First-principles data

formula	case	functional	remark	adsorption energy (negative if bound) [eV]
2,2,6,6-tetramethyl-3,5-heptanedione (enol) adsorbed on hydroxylated α-Al2O3(0001), with 15.3 bridging OH per nm²	coverage 0.73 per nm², intact	RPBE-D3//r2SCAN+rVV10	not checked against measurements	-1.00
MgCp2 adsorbed on bare monoclinic HfO2(-111)	molecularly adsorbed at 0.76 per nm²	ωB97M-V//r2SCAN+rVV10	not checked against measurements; partly dissociated, with a bond stretched by over 18%	-2.35